Within r2SCAN meta-GGA, yttrium-doped ZrO2, monoclinic P21/c polymorph, 6.25% cation-site substitution, 1.56% of O sites vacant as compensation (clamped to the polar phase's (001) plane at -1% biaxial strain, in its own lowest orientation, one quasi-random Zr30Y2O63 cell) (remark: not checked against measurements) is found to have a shortest edge of the pseudocubic cell of 5.037 Å, a middle edge of the pseudocubic cell of 5.243 Å and a longest edge of the pseudocubic cell of 5.382 Å.
Within LAK on r2SCAN geometries, an O atom (bonded to 2 In and 2 Zn at 1.98 to 2.18 Å) in amorphous In-Ga-Zn oxide (In:Ga:Zn = 3:1:2) (defect-free, quenched sample 2) (remark: such values missed their lab check; a learned potential made the glass) is found to have a quadrupole coupling C_Q of ¹⁷O of 2.41 MHz.
Within B2GP-PLYP-D3(BJ)//ωB97X-D3(BJ), the gas-phase dissociative ionization e⁻ + GaHMeCl → GaHMe⁺ + Cl + 2 e⁻ (remark: not checked against measurements) is found to have a thermochemical threshold energy at 0 K of 11.00 eV.
Al migration by the vacancy mechanism in Rh (space group Fm-3m) (path: the lowest for long-range travel, on Rh's site, paired with a vacancy of Rh) was studied in DFT (PBEsol) (remark: a rival form or path lies close; this method missed its lab check), where its lowest principal value of the saddle's elastic dipole less the ground state's orientation average (positive if it expands the crystal) equals -0.3 eV, its middle principal value of the saddle's elastic dipole less the ground state's orientation average (positive if it expands the crystal) equals -0.2 eV and its highest principal value of the saddle's elastic dipole less the ground state's orientation average (positive if it expands the crystal) equals 11.2 eV.